Computed values

formula & space group & case & method & calculated energy band gap [eV] \\
\hline
Mg2SbAs3 & Cmc21 & at 0.5 GPa & M08-HX & 3.10 \\